DFT results

Compound	Case	Method	Remark	ΔE_ZPE‡ (forward, H) [eV]	Zero-point energy contribution to the forward reaction barrier for deuterium [eV]	Zero-point vibrational energy correction to the reverse activation barrier, ordinary hydrogen (¹H) [eV]	ZPE correction to the reverse activation energy (D) [eV]	Zero-point vibrational energy (ZPVE) correction to the energy of reaction, with H [eV]	ΔZPE of reaction for D [eV]
a regular O atom near the interface of amorphous Al2O3 on bixbyite In2O3(001)	0.0 Å into the amorphous Al2O3 from interface 2, total charge +1, reaction: O-H → H on another O, sought towards the channel's middle	r²SCAN	one path at one site in one model; the products have a lower arrangement; only H's modes are counted; not checked against measurements	-0.137	-0.097	-0.137	-0.097	0.000	0.000
near-interface N dangling bond back-bonded to two Si for Si3N4 on polar Al0.25Ga0.75N faces	2.4 Å into the amorphous Si3N4 from interface 2, the N face, (000-1), of Al0.25Ga0.75N against Si3N4, total charge 0, reaction: N• + H2 → N-H + H	r²SCAN	one path at one site in one model; an end point may not be fully relaxed; the end differs between HSE06 and r2SCAN; only H's modes are counted; not checked against measurements	-0.139	-0.099	-0.146	-0.103	0.006	0.004
oxygen atom at a regular site near the amorphous SiO2/amorphous InGaZnO4 interface	1.3 Å into the amorphous InGaZnO4 from interface 1, total charge +1, reaction: O-H → H on another O, sought towards the channel's middle	r²SCAN	one path at one site in one model; may include a change elsewhere in the stack; only H's modes are counted; not checked against measurements	-0.128	-0.090	-0.131	-0.093	0.004	0.002
regular Al-O bond near the interface of Al2O3 on Al0.25Ga0.75N(0001)	1.6 Å into the amorphous Al2O3 from interface 1, the Ga face, (0001), of Al0.25Ga0.75N against Al2O3, total charge 0, reaction: among the atoms of Al-O + H2O, a step that breaks Ga-O, O-Al, O-Al, Al-O and O-H and forms Ga-O, Al-O, O-H, O-Al, Al-O, Al-O and Al-O	r²SCAN	one path at one site in one model; a more direct path may be much lower; more than one step, with one saddle converged; only H's modes are counted, with one too many at the saddle; not checked against measurements	-0.063	-0.044	-0.039	-0.027	-0.024	-0.017
near-interface C dangling bond with three Si neighbours in SiO2 on the polar 4H-SiC surfaces	0.8 Å into the 4H-SiC from interface 2, the C face, (000-1), of 4H-SiC against SiO2, total charge 0, reaction: C-H + H′2 → C-H′ + HH′	r²SCAN	one path at one site in one model; only H's modes are counted, with one too many at the saddle; the same calculation in HSE06 missed its lab check	0.104	0.074	0.082	0.058	0.022	0.016
Si DB (back bonds: 2 Ge, 1 Si) near the HfO2/SiO2/Si0.75Ge0.25(001) interface (Si0.75Ge0.25 pseudomorphic to Si)	0.6 Å into the Si0.75Ge0.25 from interface 4, the lower (001) face of Si0.75Ge0.25 against SiO2, total charge +1, reaction: Si-H + H in a bond of the channel → bare Si + H2	r²SCAN	one path at one site in one model; a lower spin state wasn't relaxed; only H's modes are counted; the same calculation in HSE06 missed its lab check	-0.082	-0.058	-0.029	-0.020	-0.054	-0.038
Si(001)/SiO2 interface, model 2	Si dangling bond (backed by three Si, a centre of the Pb family) near the interface, 1.1 Å into the Si from interface 1, total charge 0, reaction: Si-H → H in one of that atom's back bonds	r²SCAN	one path at one site in one model; only H's modes are counted, with one too many at the saddle; the same calculation in HSE06 missed its lab check	-0.026	-0.019	-0.007	-0.005	-0.019	-0.014
a Si dangling bond (backed by two Si and one O) near the interface of HfO2/SiO2 on Si(001)	0.6 Å into the Si from interface 1, the upper (001) face of Si against SiO2, total charge 0, reaction: Si• + H2S → Si-SH + H	r²SCAN	one path at one site in one model; the released atom ends up bonded, not free; more than one step, with one saddle converged; only H's modes are counted, with one too many at the saddle; not checked against measurements	0.038	0.027	0.027	0.019	0.011	0.008